DFT results

Ru Σ7(0001) twist GB | PET-MAD (a learned potential) | excess volume 0.130 Å